Simulation summary

amorphous indium gallium zinc oxide with an atomic ratio of In:Ga:Zn = 2:1:3, H on metal at an O vacancy holding one H (charge -1; with two electrons trapped on metals) / r2SCAN meta-GGA (remark: such values missed their lab check, which had only other elements; a learned potential made the glass; most sites may ionize in a larger cell; some sites aren't minima in HSE06; some sites include a lasting rearrangement of the glass; most sites are probably less stable than at charge +1) / size of the quadrupole coupling C_Q of ²H (mean over 25 sites) 0.055 MHz / size of the quadrupole coupling C_Q of ²H (lowest of 25 sites) 0.033 MHz / size of the quadrupole coupling C_Q of ²H (highest of 25 sites) 0.090 MHz / scatter (1σ) of the size of the quadrupole coupling C_Q of ²H (over 25 sites) 0.013 MHz / size of the quadrupole coupling C_Q of ²H (mean over the 4 sites where it's bonded to 2 In) 0.045 MHz / size of the quadrupole coupling C_Q of ²H (mean over the 5 sites where it's bonded to 1 In and 1 Zn) 0.064 MHz
one He atom on free-standing h-BN monolayer with a V<sub>2</sub> divacancy / HSE06-D3(BJ) on r²SCAN+rVV10 geometries (remark: r2SCAN+rVV10 missed its lab check on the few such cases measured) / adsorption energy (in its physisorption well, negative if bound) -0.019 eV
a-In-Ga-O (cation ratio In:Ga = 1:2), O atom (bonded to 1 In and 2 Ga; 2.82 Å from the defect) at interstitial H (charge +1; as a hydroxyl; nearest metals Ga at 2.4 Å, In at 2.8 Å, Ga at 2.8 Å, In at 3.0 Å and Ga at 3.1 Å) / r2SCAN meta-GGA (remark: such values missed their lab check; a learned potential made the glass) / quadrupole coupling C_Q of ¹⁷O 5.43 MHz / field-gradient asymmetry η 0.30
NbN [P-6m2], Ag migration by the vacancy mechanism, on N's site, paired with a vacancy of N / PBEsol on r²SCAN geometries (remark: not checked against measurements; an upper bound; activation energies built on it missed their lab check) / migration barrier (within the (001) plane) 2.82 eV / upper bound on the migration barrier (in all three dimensions) 4.35 eV / top of the highest hop in which the guest moves (above the lowest guest-vacancy pair) 1.20 eV
Mn at the coincidence interface of Ir(111) with Ta-terminated WC-type TaN(0001), one solute atom per 1.02 nm², matched at 16:13 surface cells, rotated by 13.9°, TaN strained by 2.7% and 2.7% / r2SCAN meta-GGA (remark: not checked against measurements; an idealized interface, with no sites tried inside the TaN; the host has moments that may be an artifact; the conductor would break within itself first) / free-surface segregation energy from a substitutional site in bulk Ir (negative if bound) (solute on the TaN fracture surface) 0.69 eV
CdS:Cl (wurtzite, P63mc) with Cl_S on 6.25% of the S sublattice, 1.2×10²¹ cm⁻³, periodically repeated neutral impurity, at the pure host's r2SCAN+rVV10 lattice constants, SOC not included / r2SCAN meta-GGA (remark: not checked against measurements) / number of free electrons per dopant 1
amorphous indium gallium zinc oxide with an atomic ratio of In:Ga:Zn = 2:3:1, O atom (bonded to 1 In and 2 Ga; 2.72 Å from the defect) at an O vacancy holding two H (charge +2; as one H on metal and a hydroxyl; the missing O was bonded to 2 In and 2 Ga; nearest metals Ga at 1.9 Å, Ga at 2.4 Å, In at 2.5 Å, In at 3.0 Å and In at 3.4 Å) / HSE06 on r²SCAN geometries (remark: such values missed their lab check; a learned potential made the glass) / quadrupole coupling C_Q of ¹⁷O 4.95 MHz
osmium [P6<sub>3</sub>/mmc], vacancy-mediated migration of palladium, substitutional on the Os site, paired with V_Os / r2SCAN meta-GGA (remark: not checked against measurements) / migration barrier (within the (001) plane) 3.19 eV / upper bound on the migration barrier (in all three dimensions) 3.36 eV / top of the highest hop in which the guest moves (above the lowest guest-vacancy pair) 2.15 eV / solute-vacancy binding energy (positive if they attract) 0.39 eV
surface reaction CO(ads) → C(ads) + O(ads) on Ni/Si-terminated NiSi(111) with 8.6 CO per nm² coadsorbed, slab cell with a surface area of 1.16 nm² / optB88-vdW//rev-vdW-DF2 (remark: the same calculation in rev-vdW-DF2 missed its lab check on clean surfaces' barriers; the barrier may be far too high, as the path may not begin at the reactant's lowest pose; the surface itself rearranges; the layer rearranges into a higher form than its reference, and a lower one may exist) / energy of the transition state relative to the gas-phase reactant 0.96 eV / energy of the transition state less that on the clean surface, both relative to the gas 1.00 eV
amorphous phase of GeSe<sub>2</sub>, reaction Ge-Se + HF → Ge-F + H-Se of one molecule with one Ge-Se bond, breaking one 2.56 Å bond, chosen for its low saddle-point energy, between an attacked Ge with 2 Se ligands and a leaving Se linking 2 Ge at an angle of 111° / r²SCAN+rVV10 (remark: this method missed its lab check on reaction energies; a learned potential made the glass) / reaction energy (from the free gas and the empty glass, negative if favourable) -0.26 eV
an O vacancy near the interface of orthorhombic Hf0.5Zr0.5O2(100) on amorphous Al2O3, 1.3 Å into the amorphous Al2O3 from interface 1, at a site bonded to 3 Al / HSE06 hybrid DFT (remark: one site in one model; includes a wider rearrangement of the stack; not converged with the cell's size; a lower structure may be missing; this method missed its lab check; includes rebonding) / mass-weighted displacement ΔQ between the charge states (+2/0) 19.5 amu^½ Å
indium monophosphide [F-43m], In-site As in the core of the 90° In-core Shockley partial, Burgers vector 1/6⟨112⟩, line along ⟨110⟩, glide plane (111), core structure: glide set, with the double-period reconstruction, one defect per 16.7 Å of line / r2SCAN meta-GGA (remark: this method missed its lab check in Si; includes the potential of a charged line, which depends on the cell) / binding energy to the dislocation (positive if they attract, Fermi level 0.54 eV above the valence band) 1.92 eV / binding energy to the dislocation (positive if they attract, Fermi level 1.03 eV above the valence band) 1.22 eV
C on N's site with added H near the interface of pseudomorphic Al0.25Ga0.75N on GaN(0001), 3.6 Å into the Al0.25Ga0.75N from interface 1, the Ga face, (0001), of GaN against Al0.25Ga0.75N / r2SCAN meta-GGA (remark: one site in one model; not checked against measurements) / binding energy (positive if bound) relative to interstitial H 5.0 Å into the Al0.25Ga0.75N (Fermi level at the VBM of GaN) 0.92 eV / binding energy (positive if bound) relative to interstitial H 5.0 Å into the Al0.25Ga0.75N (Fermi level at mid-gap of GaN) 1.38 eV / binding energy (positive if bound) relative to interstitial H 5.0 Å into the Al0.25Ga0.75N (Fermi level at the CBM of GaN) 1.09 eV
RhCl(PF3) + CH3OH → RhH(CH3O)Cl(PF3) (gas phase, oxidative addition) / transition-state theory with Eckart tunneling on CCSD(T)//ωB97X-D3(BJ) (remark: the same calculation in ωB97M-V missed its lab check on rates; needs a change of spin, so may be far slower; another path, which needs no crossing of spins, may set the rate; may be far slower at low pressure; its basis overbinds saddles with such heavy atoms, so the barrier is probably too low) / log10 of the rate constant in cm³ molecule⁻¹ s⁻¹ (100 °C, singlet path, high-pressure limit) -13.7 / log10 of the rate constant in cm³ molecule⁻¹ s⁻¹ (200 °C, singlet path, high-pressure limit) -14.0 / log10 of the rate constant in cm³ molecule⁻¹ s⁻¹ (300 °C, singlet path, high-pressure limit) -14.1 / log10 of the rate constant in cm³ molecule⁻¹ s⁻¹ (400 °C, singlet path, high-pressure limit) -14.1
reaction Al(C2H5)2(Cp)* → Al(C2H5)(Cp)* + C2H5* on Al-terminated Ni2Al3(10-11) / rev-vdW-DF2 (remark: this method missed its lab check; no saddle was found on the path) / energy of the proposed path's top relative to the gas-phase reactant -1.81 eV
elemental tantalum [Im-3m], sulfur interstitial migration, highest saddle point along the three-dimensional migration path, S with 8 Ta in its first coordination shell / r2SCAN meta-GGA / shortest S-Ta distance 2.30 Å / distance of S from the nearest ideal Ta site 1.85 Å / length of S's hop 1.65 Å